First-principles data

## amorphous indium gallium zinc oxide with an atomic ratio of In:Ga:Zn = 2:1:2, In atom (bonded to 6 O; 4.00 Å from the defect) at an O vacancy holding one H (charge +1; as H on metal; the missing O was bonded to 3 In and 1 Zn; nearest metals In at 1.8 Å, Zn at 2.0 Å, In at 2.2 Å, Ga at 3.5 Å and Zn at 3.7 Å)
r²SCAN results
remark: not checked against measurements; a learned potential made the glass; includes a lasting rearrangement of the glass; without the cell's charged background, about 0.2 eV higher per unit of positive charge; with the core hole its sign may differ
initial-state In 1s binding-energy shift (relative to its element's mean in the defect-free film): -0.09 eV
initial-state In 1s binding-energy shift (relative to the same atom without the defect): 0.31 eV

## amorphous In-Ga-Zn oxide (In:Ga:Zn = 4:1:1), In atom (neighbours O at 2.03, 2.09, 2.10, 2.20 and 2.27 Å; nearest metal Zn at 3.08 Å; 2.49 Å from the defect) at interstitial H (charge +1; as a hydroxyl; nearest metals In at 2.5 Å, In at 2.5 Å, In at 2.8 Å, In at 3.0 Å and In at 3.3 Å)
r²SCAN results
remark: not checked against measurements; a learned potential made the glass; without the cell's charged background, about 0.2 eV higher per unit of positive charge; with the core hole its sign may differ
initial-state In 1s binding-energy shift (relative to its element's mean in the defect-free film): 0.24 eV
initial-state In 1s binding-energy shift (relative to the same atom without the defect): 0.43 eV

## amorphous In-Ga-Zn oxide (In:Ga:Zn = 5:1:3), In atom (bonded to 5 O and 1 H; to 6 O without the defect; 2.03 Å from the defect) at an O vacancy holding one H (charge -1; as H on metal; the missing O was bonded to 4 In; nearest metals In at 1.8 Å, In at 1.9 Å, In at 2.1 Å, In at 2.8 Å and Ga at 3.7 Å)
r²SCAN results
remark: not checked against measurements; a learned potential made the glass; it may ionize in a larger cell; metals trap two of the electrons, and in HSE06 such forms are almost never as stable as charge +1; without the cell's charged background, about 0.2 eV higher per unit of positive charge; with the core hole its sign may differ
initial-state In 1s binding-energy shift (relative to its element's mean in the defect-free film): 0.04 eV
initial-state In 1s binding-energy shift (relative to the same atom without the defect): 0.48 eV

## amorphous indium gallium zinc oxide with an atomic ratio of In:Ga:Zn = 3:1:1, In atom (bonded to 5 O; 3.60 Å from the defect) at an O vacancy holding two H (charge +2; as one H on metal and a hydroxyl; the missing O was bonded to 1 In and 2 Ga; nearest metals Ga at 1.9 Å, Ga at 2.2 Å, In at 2.8 Å, In at 3.4 Å and In at 3.5 Å)
r²SCAN results
remark: not checked against measurements; a learned potential made the glass; without the cell's charged background, about 0.2 eV higher per unit of positive charge; with the core hole its sign may differ
initial-state In 1s binding-energy shift (relative to its element's mean in the defect-free film): -0.45 eV
initial-state In 1s binding-energy shift (relative to the same atom without the defect): -0.07 eV

## amorphous In-Ga oxide (In:Ga = 3:1), In atom (bonded to 5 O; 3.57 Å from the defect) at interstitial H (charge -1; as a hydroxyl; nearest metals Ga at 2.4 Å, In at 2.6 Å, In at 2.7 Å, In at 2.8 Å and In at 2.9 Å)
r²SCAN results
remark: not checked against measurements; a learned potential made the glass; metals trap two of the electrons, and in HSE06 such forms are almost never as stable as charge +1; includes a lasting rearrangement of the glass; without the cell's charged background, about 0.2 eV higher per unit of positive charge; with the core hole its sign may differ
initial-state In 1s binding-energy shift (relative to its element's mean in the defect-free film): -0.17 eV
initial-state In 1s binding-energy shift (relative to the same atom without the defect): -0.15 eV

## amorphous indium zinc oxide with an atomic In:Zn ratio of 5:1, In atom (bonded to 6 O; 3.89 Å from the defect) at interstitial H (charge -1; as H on metal; nearest metals In at 1.8 Å, In at 2.3 Å, In at 2.5 Å, In at 3.1 Å and In at 3.1 Å)
r²SCAN results
remark: not checked against measurements; a learned potential made the glass; usually not the lowest form at this charge; includes a lasting rearrangement of the glass; without the cell's charged background, about 0.2 eV higher per unit of positive charge; with the core hole its sign may differ
initial-state In 1s binding-energy shift (relative to its element's mean in the defect-free film): -0.05 eV
initial-state In 1s binding-energy shift (relative to the same atom without the defect): -0.12 eV

## amorphous In-Ga-Zn oxide (In:Ga:Zn = 10:1:1), In atom (bonded to 6 O; 2.82 Å from the defect) at interstitial H (charge -1; as a hydroxyl; nearest metals In at 2.6 Å, In at 2.6 Å, In at 2.8 Å, In at 2.9 Å and Zn at 2.9 Å)
r²SCAN results
remark: not checked against measurements; a learned potential made the glass; metals trap two of the electrons, and in HSE06 such forms are almost never as stable as charge +1; includes a lasting rearrangement of the glass; without the cell's charged background, about 0.2 eV higher per unit of positive charge; with the core hole its sign may differ
initial-state In 1s binding-energy shift (relative to its element's mean in the defect-free film): 0.23 eV
initial-state In 1s binding-energy shift (relative to the same atom without the defect): 0.14 eV

## amorphous In-Ga-Zn oxide (In:Ga:Zn = 2:3:1), In atom (bonded to 5 O; to 6 O without the defect; 2.35 Å from the defect) at an O vacancy holding one H (charge -1; as H on metal; the missing O was bonded to 3 In and 1 Ga; nearest metals Ga at 2.0 Å, In at 2.3 Å, In at 2.3 Å, In at 2.4 Å and Ga at 2.8 Å)
r²SCAN results
remark: not checked against measurements; a learned potential made the glass; it may ionize in a larger cell; metals trap two of the electrons, and in HSE06 such forms are almost never as stable as charge +1; includes a lasting rearrangement of the glass; without the cell's charged background, about 0.2 eV higher per unit of positive charge; with the core hole its sign may differ
initial-state In 1s binding-energy shift (relative to its element's mean in the defect-free film): 0.10 eV
initial-state In 1s binding-energy shift (relative to the same atom without the defect): -0.01 eV

## amorphous indium gallium oxide with an atomic In:Ga ratio of 2:1, In atom (bonded to 6 O; to 5 O without the defect; 2.72 Å from the defect) at an O vacancy holding one H (charge +1; as H on metal; the missing O was bonded to 2 In and 2 Ga; nearest metals Ga at 1.8 Å, Ga at 2.6 Å, In at 2.7 Å, Ga at 3.5 Å and Ga at 3.5 Å)
r²SCAN results
remark: not checked against measurements; a learned potential made the glass; includes a lasting rearrangement of the glass; without the cell's charged background, about 0.2 eV higher per unit of positive charge; with the core hole its sign may differ
initial-state In 1s binding-energy shift (relative to its element's mean in the defect-free film): 0.45 eV
initial-state In 1s binding-energy shift (relative to the same atom without the defect): -0.06 eV

## amorphous indium gallium zinc oxide with an atomic ratio of In:Ga:Zn = 1:4:1, In atom (bonded to 6 O; 3.82 Å from the defect) at an O vacancy (charge 0; the missing O was bonded to 1 In, 1 Ga and 2 Zn; nearest metals Zn at 1.7 Å, In at 1.7 Å, Zn at 1.8 Å, Ga at 2.4 Å and Ga at 3.6 Å)
r²SCAN results
remark: not checked against measurements; a learned potential made the glass; with the core hole its sign may differ
initial-state In 1s binding-energy shift (relative to its element's mean in the defect-free film): 0.24 eV
initial-state In 1s binding-energy shift (relative to the same atom without the defect): -0.06 eV

## amorphous indium gallium zinc oxide with an atomic ratio of In:Ga:Zn = 2:1:3, In atom (bonded to 5 O; 3.67 Å from the defect) at interstitial H (charge -1; as H on metal; nearest metals In at 1.8 Å, Ga at 1.9 Å, Zn at 2.5 Å, Zn at 3.2 Å and In at 3.3 Å)
r²SCAN results
remark: not checked against measurements; a learned potential made the glass; usually not the lowest form at this charge; includes a lasting rearrangement of the glass; without the cell's charged background, about 0.2 eV higher per unit of positive charge; with the core hole its sign may differ
initial-state In 1s binding-energy shift (relative to its element's mean in the defect-free film): -0.47 eV
initial-state In 1s binding-energy shift (relative to the same atom without the defect): 0.02 eV

## amorphous indium gallium zinc oxide with an atomic ratio of In:Ga:Zn = 3:2:1, In atom (bonded to 5 O; 3.88 Å from the defect) at an O vacancy holding one H (charge -1; as H on metal; the missing O was bonded to 2 In and 2 Ga; nearest metals Ga at 1.6 Å, In at 2.1 Å, Ga at 2.2 Å, In at 2.8 Å and Zn at 3.4 Å)
r²SCAN results
remark: not checked against measurements; a learned potential made the glass; it may ionize in a larger cell; metals trap two of the electrons, and in HSE06 such forms are almost never as stable as charge +1; without the cell's charged background, about 0.2 eV higher per unit of positive charge; with the core hole its sign may differ
initial-state In 1s binding-energy shift (relative to its element's mean in the defect-free film): -0.24 eV
initial-state In 1s binding-energy shift (relative to the same atom without the defect): -0.10 eV